Calculated properties

bare Mo(110) surface, C atom (bonded to 3 H and C) of intact adsorbed BuOH, surface concentration Γ = 0.89 nm⁻² by r²SCAN on r²SCAN+rVV10 geometries -> Bader effective charge of carbon in the ground state 0.04 e
gas-phase dissociative ionization e⁻ + Hf(NH2)(NMe2) → Hf(NMe2)⁺ + NH2 + 2 e⁻ by ωB97M-V//ωB97X-D3(BJ) (remark: not checked against measurements) -> minimum energy thermochemically required for the reaction at 0 K 10.31 eV
gas-phase ion-pair formation e⁻ + CaMe → Ca⁺ + CH3⁻ + e⁻ by r²SCAN-D4//ωB97X-D3(BJ) (remark: not checked against measurements) -> minimum energy thermochemically required for the reaction at 0 K 7.64 eV
Si3Ge (P-4m2) with B on 12.5% of the Ge sites (1.5×10²¹ cm⁻³), ordered alloy, periodic array of neutral dopants, at the undoped r2SCAN lattice, no spin-orbit coupling by r²SCAN (remark: the same calculation in HSE06 missed its lab check) -> m_opt,c of the pristine host under rigid-band hole doping to the same carrier concentration 0.374 m_0, hole optical effective mass perpendicular to c from the rigid bands of the pristine host at equal carrier density 0.373 m_0
a free-standing (001) film of 6 cation layers cut from β (C2/m) Ga2O3, indexed on a 12.2 × 3.0 × 5.8 Å cell, 2×1 cell, with 2 HCl taken up on each face per 37 Å² cell by r²SCAN+rVV10 (remark: not checked against measurements; sensitive to the arrangement of H) -> magnitude of the vacuum-level offset between the two faces 0.00 eV, ionisation potential shift relative to the clean slab (measured from the bulk valence band maximum, averaged over the two faces) -1.57 eV
amorphous InGaZnO4, O atom (bonded to 1 In and 3 Zn; 3.56 Å from the defect) at interstitial H (charge -1; as a hydroxyl; nearest metals Ga at 2.7 Å, In at 2.8 Å, In at 2.8 Å, Zn at 2.9 Å and In at 2.9 Å) by r²SCAN (remark: not checked against measurements; a learned potential made the glass; it may ionize in a larger cell; metals trap two of the electrons, and in HSE06 such forms are almost never as stable as charge +1; without the cell's charged background, about 0.2 eV higher per unit of positive charge; with the core hole its sign may differ) -> ΔEB(O 1s, initial state) with respect to the pristine-film O average -0.15 eV, initial-state contribution to the O 1s binding energy shift, referenced to the same atom with no defect present -0.18 eV
polar Pca2₁ phase of Hf0.5Zr0.5O2 with 12.5 cat.% La and 12.5 cat.% Nb, stress-free cell, one SQS of composition Hf12Zr12La4Nb4O64, uniform +P to -P reversal, polar ↔ spacer layers by r²SCAN+rVV10 (remark: not checked against measurements) -> ferroelectric switching energy barrier 14.1 meV per formula unit, ΔE(reversed − initial), same dopant site occupancy -15.8 meV per formula unit, half of the polarisation reversal 2P_s along the c-axis 48.8 μC cm⁻²
free-standing ZrO2 slab (parent phase: polar orthorhombic Pca21, orientation: (011), cation layers: 8), P ∥ c, 1 HF(ads) per face, 38 Å² cell by r²SCAN+rVV10 (remark: not checked against measurements; it may have no barrier to the lower form; only metastable) -> mean cation Bader charge QB in cation layer 1 from the positively polarised surface 2.65 e, mean cation Bader charge QB in cation layer 2 from the positively polarised surface 2.68 e, mean cation Bader charge QB in cation layer 3 from the positively polarised surface 2.67 e, mean cation Bader charge QB in cation layer 4 from the positively polarised surface 2.68 e, mean cation Bader charge QB in cation layer 5 from the positively polarised surface 2.68 e, mean cation Bader charge QB in cation layer 6 from the positively polarised surface 2.68 e
Ir(111) with a quarter monolayer of O adsorbed at fcc hollows in a (2×2) pattern, Cl atom (bonded to Al; one of 2 alike) of intact adsorbed AlCl3, surface concentration Γ = 0.98 nm⁻² by r²SCAN ΔSCF on r²SCAN+rVV10 geometries (remark: not checked against measurements) -> chemical shift of the chlorine 2p3/2 binding energy relative to chlorine bonded to aluminum in AlCl3 vapour, corrected by adding the work function of the adsorbate-free surface -2.47 eV, Cl 2p3/2 binding-energy shift excluding final-state relaxation, relative to Cl bound to Al in gaseous AlCl3 and aligned to the vacuum level by adding the adsorbate-free work function -0.80 eV, final-state contribution to the Cl 2p3/2 core-level shift relative to Cl bonded to Al in gas-phase AlCl3, with the work function of the adsorbate-free surface added -1.67 eV
NH2- and NH-covered beta-phase Si3N4(0001) (6.0 and 6.0 per nm², respectively), C atom (in C2H6Ga; bonded to 3 H and Ga; one of 2 alike) of the adsorbed product of the step N-H* + GaMe3 → N-GaMe2* + CH4, surface concentration Γ = 0.67 nm⁻² by r²SCAN on r²SCAN+rVV10 geometries (remark: the product may have lower forms) -> Bader effective charge of carbon in the ground state -0.36 e, net Bader charge of the core-ionized carbon atom, core-hole charge included -1.21 e, Bader electrons gained by the adsorbate upon core-hole creation (overestimates the charge transfer) 0.16, spread of the C 1s initial-state shifts across like atoms (highest minus lowest) 0.23 eV
bare m-HfO2(001) surface, C atom (in CH3O; bonded to 3 H and O) of reacted MeOH (split into CH3O (on Hf) and H (on O)), surface concentration Γ = 0.95 nm⁻² by r²SCAN ΔSCF on r²SCAN+rVV10 geometries (remark: not checked against measurements; the surface is metastable, as it has a lower form; other products may be lower) -> binding-energy shift of the C 1s XPS peak relative to C attached to 3 H and one O in gaseous methyl alcohol -0.73 eV, initial-state part of the C 1s shift (relative to C bonded to 3 H and O in gaseous MeOH) 0.76 eV, final-state (screening) part of the C 1s shift (relative to C bonded to 3 H and O in gaseous MeOH) -1.49 eV
Zn-doped rocksalt Al0.67Sc0.33N with 6.25% cation substitution and charge-compensating vacancies on 2.08% of the nitrogen sites, zero pressure, one Al29Sc16Zn3N47 SQS by PBEsol (remark: the same calculation in HSE06 missed its lab check) -> theoretical electronic band gap (counting any defect levels) 0.83 eV
process CoOBr2(g) + e⁻ → CoOBr⁺(g, rearranged) + Br(g) + 2e⁻ by CCSD(T)//ωB97X-D3(BJ) (remark: not checked against measurements; some of this molecule's thresholds have a large triples correction) -> minimum energy thermochemically required for the reaction at 0 K 11.78 eV
a Si vacancy near the interface of HfO2/SiO2 on Si0.75Ge0.25(001) strained to Si, 7.3 Å into the Si0.75Ge0.25 from interface 1, the upper (001) face of Si0.75Ge0.25 against SiO2, at a site bonded to 2 Ge + 2 Si, Fermi level at the VBM of Si0.75Ge0.25, against Si by HISS (remark: one site in one model; not converged with the cell's size; not checked against measurements) -> ΔEf, charge state 0 3.93 eV, ΔEf, charge state -1 4.64 eV, ΔEf, charge state -2 5.70 eV
amorphous SiO2 with 4.1 OH per nm², reaction O-H* + SiH3(NSi2H6) → O-SiH3* + disilazane, 1.45 nm² cell, gas at 10 Pa by transition-state theory on rev-vdW-DF2//r²SCAN+rVV10 (remark: this method missed its lab check on sticking probabilities; one patch of a glass that a learned potential made; the slab has a lower form) -> log₁₀ of the net reaction rate per surface site (s⁻¹) at 150 °C, side reactions ignored -0.4, log₁₀ of the net reaction rate per surface site (s⁻¹) at 250 °C, side reactions ignored -0.8, log₁₀ of the net reaction rate per surface site (s⁻¹) at 350 °C, side reactions ignored -1.0, log₁₀ of the net reaction rate per surface site (s⁻¹) at 450 °C, side reactions ignored -1.1
CuAu-I ordered InGaAs2 in #115, vacancy-mediated phosphorus diffusion on the arsenic sublattice, an ordered alloy, path: the lowest for long-range travel within one plane, charge +1 by r²SCAN (remark: a rival form or path lies close; not checked against measurements) -> ΔVm (> 0 if the migration barrier rises under compression) 13.5 Å3, ∂Em/∂ε_biax in the (001) plane, tensile strain positive -127 meV/%, (∂Em/∂ε)_min over orientations, uniaxial stress along [100] in the tetragonal setting, tension positive -82 meV/%, upper limit over orientations of the change in hopping barrier per unit tensile strain, uniaxially stressed along [100] of the tetragonal cell -43 meV/%
pristine W(110), reaction Mo(cht)(CO)3 → Mo(cht)(CO)2* + CO* (Mo(cht)(CO)3 = tricarbonyl(cycloheptatriene)molybdenum) at a full inhibitor layer of 3-hexyne (bound by hexyne → C6H9* + ½ H2; 3.4 per nm²), less one molecule per cell,, 1.48 nm² of surface per supercell by optB88-vdW//r²SCAN+rVV10 (remark: not checked against measurements; a spectator ligand has slipped on or left its metal) -> ΔE, separated reactants → adsorbed products -2.24 eV
monoclinic InAl7N8 in #8, aluminum-site cobalt (CoAl), ordered alloy, 4-fold N-coordinated 4b site, mean host bond length 1.89 Å, pure-element chemical potentials by rev-vdW-DF2 with HSE06 band edges (remark: not checked against measurements) -> defect formation energy E^f for a mid-gap Fermi level 4.97 eV, thermodynamically stable charge state at EF = E_VBM + Eg/2 0.00 e
a shorted capacitor of polar (Pca21) Hf0.5Zr0.5O2 (001) between Ti-ended TiC(111) electrodes, 8 cation planes thick, ordered alloy, rock-salt TiC strained to fit the film, abrupt single-domain model, polarization counted from cubic fluorite by HSE06 band edges on the r²SCAN+rVV10 line-up (remark: this method missed its lab check; the film became distorted at an interface) -> EC − EF at the interface that the polarisation points away from 1.16 eV, electron SBH at the interface on the head side of the polarization vector 0.89 eV, p-type Schottky barrier with polarisation pointing away from the interface 4.58 eV, Φp (P pointing toward the interface) 4.84 eV
CH3 adsorbed on Si-terminated ZrSi2(021) (axes c < a < b) by rev-vdW-DF2 (remark: this method missed its lab check) -> chemisorption or physisorption energy (negative if bound) -2.82 eV, ΔE_form (ref. CH4(g) and H2(g)) -0.36 eV
pair of neutral O and Cu atoms in vacuum, ΔE = E_pair − ΣE_atom, lowest electronic state identified by scalar-relativistic ωB97M-V (remark: not checked against measurements) -> E_int at R = 0.125 Å 11086.2 eV, E_int at R = 0.15 Å 7989.6 eV, E_int at R = 0.2 Å 4521.5 eV, E_int at R = 0.25 Å 2810.9 eV, E_int at R = 0.3 Å 1882.1 eV, E_int at R = 0.35 Å 1311.4 eV
F in place of one Ti atom 4.2 Å below the TiN(100) surface, F relaxes off the site by rev-vdW-DF2 (remark: run without spin, though it may be magnetic) -> F height above the topmost atoms of the clean surface -3.61 Å, deviation of the fluorine atom from the regular lattice position 0.94 Å, r(F–nearest Ti) 2.07 Å, r(F–nearest N) 2.11 Å, Bader net atomic charge Q(F) -0.68 e, maximum host-atom displacement 0.49 Å
amorphous In-Ga-Zn oxide (In:Ga:Zn = 1:2:1), Zn atom (bonded to 5 O; 3.24 Å from the defect) at interstitial H (charge -1; as H on metal; nearest metals Zn at 1.8 Å, In at 1.9 Å, Zn at 2.8 Å, Ga at 3.0 Å and Zn at 3.2 Å) by LAK on r²SCAN geometries (remark: such values missed their lab check; a learned potential made the glass; usually not the lowest form at this charge; includes a lasting rearrangement of the glass) -> ⁶⁷Zn C_Q 19.3 MHz
cubic NaLuPd6O8 in #200, at the r2SCAN equilibrium geometry by PBEsol + Boltzmann transport with a constant relaxation time (remark: the same calculation in r2SCAN missed its lab check on Hall coefficients for a constant mean free path; it has a gap, or nearly one, in some functional, so may be no metal) -> ordinary RH (295 K, B → 0) 27.4 ×10⁻¹⁰ m³/C